Calculated properties

r²SCAN+rVV10 predicts that H-saturated Si(110) (one H bonded to each top Si atom) after 4.8 H per nm² has been adsorbed (in-plane supercell area: 1.25 nm2) (remark: a rebuilt layer, which a real surface needn't reach; from a provisional projection) has a ⟨ICOHP⟩ of H–Si bonds, added H bound to 1 Si of -6.08 eV and an avg. H-Si bond order from ICOBI, added H on 1 Si of 0.95.